First-principles data

Ca6ZnAl(100) surface in I4/mmm, 7.9 Å thick film
functional: DFT-r2SCAN
surface energy σ: 0.6 J/m^2

lithium metaplumbate(010) surface in C2/c, 9.3 Å thick film
functional: DFT-r2SCAN
surface energy σ: 1.5 J/m^2

VGaO3(10-10) surface in P63/mmc, 8.2 Å thick film
functional: DFT-PBEsol
surface energy σ: 1.0 J/m^2

ScInN2 in Pmma, (010) surface, 8.1 Å film
functional: vdW-DF-cx
remark: doubtful: it includes the strain energy of another functional's geometry
surface energy σ: 2.3 J/m^2

NbAu2Zn3(101) surface in P4/mmm, 11.1 Å thick film
functional: DFT-PBEsol
surface energy σ: 1.4 J/m^2

Mg6Pt5Ag(001) surface in P2/m, 20.5 Å thick film
functional: vdW-DF3-opt2
remark: doubtful: it includes the strain energy of another functional's geometry
surface energy σ: 1.4 J/m^2

HfIrCuAl(110) surface in F-43m, 4.4 Å thick film
functional: DFT-r2SCAN
surface energy σ: 1.8 J/m^2

ScZrP2(110) surface in P4/mmm, 5.2 Å thick film
functional: DFT-HSE06
remark: doubtful: it includes the strain energy of another functional's geometry
surface energy σ: 0.8 J/m^2

ZrIrP in Pnma, (100) surface, 13.0 Å film
functional: HISS
remark: doubtful: it includes the strain energy of another functional's geometry
surface energy σ: 2.7 J/m^2

MgMnP(100) surface in P4/nmm, 3.7 Å thick film
functional: DFT-r2SCAN
surface energy σ: 1.1 J/m^2

MgZr2Pt in P4mm, (110) surface, 11.7 Å film
functional: EAM (force field)
surface energy σ: 1.4 J/m^2

YCoGe2(100) surface in Cmcm, 8.2 Å thick film
functional: DFT (LDA)
remark: doubtful: it includes the strain energy of another functional's geometry
surface energy σ: 1.7 J/m^2

Nb3MoRu2(100) surface in Cmmm, 8.9 Å thick film
functional: HISS
remark: doubtful: it includes the strain energy of another functional's geometry
surface energy σ: 3.0 J/m^2

tetragonal palladium difluoride(001) surface, 5.2 Å thick film
functional: WC
remark: doubtful: it includes the strain energy of another functional's geometry
surface energy σ: 0.7 J/m^2

MgPb2SSe2(11-20) surface in P3m1, 4.1 Å thick film
functional: PET-OMat-S (machine-learned potential)
surface energy σ: 0.2 J/m^2

V3C(100) surface in Pmmn, 4.1 Å thick film
functional: DFT-r2SCAN
surface energy σ: 2.6 J/m^2

MgYAu2(10-10) surface in P63/mmc, 4.0 Å thick film
functional: DFT (LDA)
remark: doubtful: it includes the strain energy of another functional's geometry
surface energy σ: 1.9 J/m^2

V5MnRu4(101) surface in P4/mmm, 11.5 Å thick film
functional: r2SCAN+rVV10
remark: doubtful: it includes the strain energy of another functional's geometry
surface energy σ: 3.3 J/m^2

Zn2ZrGe2(001) surface in Cmcm, 5.7 Å thick film
functional: r2SCAN+SOC
remark: doubtful: it includes the strain energy of another functional's geometry
surface energy σ: 1.4 J/m^2

MgZn2O3(11-20) surface in P-3m1, 4.5 Å thick film
functional: rigid-ion Morse (force field)
surface energy σ: 2.0 J/m^2

VSnS4(001) surface in P21/c, 6.2 Å thick film
functional: DFT-PBEsol
surface energy σ: 0.3 J/m^2

Zr5Ti4Ir4 in I4/m, (110) surface, 22.4 Å film
functional: DFT-r2SCAN
surface energy σ: 2.2 J/m^2

CaPdCuGa2(100) surface in I-4m2, 4.2 Å thick film
functional: DFT-HSE06
remark: doubtful: it includes the strain energy of another functional's geometry
surface energy σ: 1.0 J/m^2

columbium(111) surface in Fd-3m, 6.6 Å thick film
functional: MACE-MPA-0 (machine-learned potential)
surface energy σ: 2.0 J/m^2
observed: Nb (Im-3m): mean surface energy = 2.1 J/m² (high temperature, near melting point)